Computed values

formula & system & functional & N↑ − N↓ in the atom's Voronoi cell [electrons] \\
\hline
Si & (Ge_Si–Cr_i) defect complex, charge +1, spin 5/2, about C2v symmetry, nucleus: Si with 4 Si at 2.33 to 2.35 Å, 4.8 Å from the atom with the most spin, mean of 2 alike & r2SCAN on HSE06 geometries & 0.010 \\